Simulation summary

According to HSE06, the Cu$_{3}$O$_{2}$F$_{2}$(010) surface in No. 14 (12.0 Å thin film) has an ionization potential of 7.0 eV. According to HSE06, the (11-20) surface of LaHfSbO6 in P312 (8.1 Å film) has an ionization potential of 7.7 eV. At the r²SCAN+D3(BJ) level, the BaMg$_{2}$O$_{3}$(100) surface in No. 71 (3.5 Å thin film) shows an ionization potential of 4.4 eV. According to HLE17, the InSnBr$_{3}$(11-20) surface in No. 148 (7.8 Å thin film) has an ionization potential of 6.8 eV. According to r2SCAN, the double perovskite Ca$_{2}$AlNbO$_{6}$(010) surface (8.1 Å thin film) has an ionization potential of 6.1 eV. According to PBEsol, the Ti$_{2}$Pd$_{2}$GaBi(110) surface in No. 122 (4.3 Å thin film) has an ionization potential of 4.2 eV. According to r²SCAN+D3(BJ), the MgTiO$_{3}$(001) surface in No. 2 (10.1 Å thin film) has an ionization potential of 7.3 eV. At the HSE06+D3 level, an ultrathin sheet of ordered MoS$_{0.5}$Se$_{0.5}$Te in No. 12 (2 layers) shows an ionization potential of 4.3 eV. At the r²SCAN+rVV10 level, the (010) surface of BiVO4 in Pbcn (11.9 Å film) shows an ionization potential of 7.7 eV. At the LDA level, a two-dimensional structure of AuI in No. 12 (1 ML) shows an ionization potential of 5.0 eV. At the HSE06 level, the ScInZnSe$_{3}$(110) surface in No. 63 (7.5 Å thin film) shows an ionization potential of 5.8 eV. According to vdW-DF3-opt2, the In$_{3}$Ga$_{2}$P$_{4}$Sb(11-20) surface in No. 160 (6.2 Å thin film) has an ionization potential of 5.3 eV. According to HISS, a sheet of BSe in R3m (1 layer) has an ionization potential of 6.4 eV. According to r2SCAN, the HgZnSSe(010) surface in No. 6 (10.1 Å thin film) has an ionization potential of 5.9 eV. According to LDA, the (11-20) surface of Cd2HgSSe2 in P3m1 (8.5 Å film) has an ionization potential of 5.7 eV. According to LDA, the GeSi$_{5}$(001) surface in No. 13 (hydrogen-terminated film, 12.3 Å thick) has an ionization potential of 5.1 eV. At the PBEsol level, the wurtzite-stannite Cu$_{2}$CdGeSe$_{4}$(110) surface (10.4 Å thin film) shows an ionization potential of 4.9 eV. According to HSE06, the KBiTe$_{2}$(11-20) surface in No. 166 (9.0 Å thin film) has an ionization potential of 5.0 eV. At the BLYP+D3(BJ) level, the CsLiCdO$_{2}$(010) surface in No. 2 (11.2 Å thin film) shows an ionization potential of 3.3 eV. According to HSE06, the Cd$_{5}$ZnS$_{2}$Se$_{4}$(10-10) surface in No. 157 (12.6 Å thin film) has an ionization potential of 6.4 eV. At the PBEsol level, a (010) slab of Li$_{2}$TlCl$_{3}$ (roughly 8 angstroms thick, using the ordered phase's crystallographic axes) shows an ionization potential of 6.2 eV. At the BEEF-vdW level, the Rb$_{2}$In$_{2}$As$_{2}$O(010) surface in No. 12 (10.7 Å thin film) shows an ionization potential of 4.2 eV. At the r²SCAN+D3(BJ) level, the Zn$_{2}$SiF$_{8}$(001) surface in No. 12 (8.5 Å thin film) shows an ionization potential of 8.8 eV. According to r²SCAN+D3(BJ), the (010) surface of Rb4Au2O in C2/m (8.7 Å film) has an ionization potential of 2.6 eV.